[PET-OMat-S (machine-learned potential)] Pd3W (space group P6_3/mmc, no. 194): formation energy = 0.0 eV/atom
[r2SCAN+rVV10] W4Se5Te3 (space group P3m1, no. 156): formation energy = -0.4 eV/atom
[WC] Ta3HfP2 (space group I4mm, no. 107) (remark: doubtful: it includes the strain energy of another functional's geometry): formation energy = -0.7 eV/atom
[DFT-r2SCAN] Li4SrBi2 (space group R-3m): formation energy = -0.8 eV/atom
[RPA@r2SCAN] TlCaSeBr (space group R3m, no. 160): formation energy = -1.6 eV/atom
[r2SCAN+rVV10] Mo2BC (space group Amm2): formation energy = 0.1 eV/atom
[BEEF-vdW] Ba3Sb2S4Te2 (space group R-3m, no. 166): formation energy = -1.3 eV/atom
[DFT-HSE06] CrV3 (space group P4/mmm, no. 123): formation energy = 0.2 eV/atom
[vdW-DF-C09] AgIr2CuAl4 (space group P4mm) (remark: doubtful: it includes the strain energy of another functional's geometry): formation energy = -0.5 eV/atom
[DFT-r2SCAN] Mg3PBr3 (space group Pm, no. 6): formation energy = -1.4 eV/atom
[SCAN] InLaS2 (space group R-3m, no. 166) (remark: doubtful: it includes the strain energy of another functional's geometry): formation energy = -1.5 eV/atom
[vdW-DF3-opt1] GaZn2CuBa (space group Imm2, no. 44) (remark: doubtful: it includes the strain energy of another functional's geometry): formation energy = -0.2 eV/atom
[DFT-PBEsol] Cd6S5Se (space group C222): formation energy = -0.6 eV/atom
[MS2] PtRu2W (space group P4/mmm, no. 123): formation energy = -0.2 eV/atom
[DFT-PBEsol] ZnPb2SSe2 (space group P3m1, no. 156): formation energy = -0.4 eV/atom
[r2SCAN+rVV10] Ti3AlB4 (space group Pmmm) (remark: doubtful: it includes the strain energy of another functional's geometry): formation energy = -0.9 eV/atom
[DFT-PBEsol] Al2TaW (space group Cmmm, no. 65): formation energy = -0.1 eV/atom
[DFT-r2SCAN] Cs5F4I (space group C2/m, no. 12): formation energy = -2.6 eV/atom
[r2SCAN+SOC] Pt2K4SeS3 (space group C2, no. 5): formation energy = -1.1 eV/atom
[PBEsol+SOC] Pb2CdSeTe2 (space group I-4m2, no. 119): formation energy = -0.2 eV/atom
[SCAN] AlLiS2 (space group R-3m, no. 166) (remark: doubtful: it includes the strain energy of another functional's geometry): formation energy = -1.4 eV/atom
[MS2] NiPS (space group P3m1, no. 156) (remark: doubtful: it includes the strain energy of another functional's geometry): formation energy = -0.1 eV/atom
[OFR2] Be5Zn (space group F-43m): formation energy = 0.1 eV/atom
[r2SCAN+SOC] Al4PdIr (space group C2/m, no. 12): formation energy = -0.7 eV/atom
[r2SCAN-L] CdZn4S2Se3 (space group R3m): formation energy = -0.8 eV/atom
[DFT-PBEsol] Al6As5Sb (space group P3m1): formation energy = -0.4 eV/atom
[AM05] Ir5Mo (space group Cmmm, no. 65) (remark: doubtful: it includes the strain energy of another functional's geometry): formation energy = -0.2 eV/atom
[SevenNet-l3i5 (machine-learned potential)] TiPdGe (space group P-6m2): formation energy = -0.6 eV/atom
[WC] PbCdN2 (space group I-42d, no. 122): formation energy = 0.5 eV/atom
[r2SCAN+SOC] GeSi6C (space group P3m1): formation energy = 0.3 eV/atom
[PET-OMat-S (machine-learned potential)] Cd5Se3Te2 (space group Immm, no. 71): formation energy = -0.4 eV/atom
[rMS-RPBEl] In3WTi4 (space group P4/mmm, no. 123) (remark: doubtful: it includes the strain energy of another functional's geometry): formation energy = -0.2 eV/atom